Computed values

Q: What does r2SCAN meta-GGA give for the (0001) surface of Ru3Pt (R-3m) (remark: on (0001), next to Pt)?
A: The barrier to splitting gaseous H2O in r2SCAN is 1.06 eV, the barrier to splitting adsorbed H2O in r2SCAN is 1.32 eV, the transition-state energy for splitting H2O in r2SCAN is 1.06 eV and the energy of H2O's fragments side by side in r2SCAN is 0.89 eV.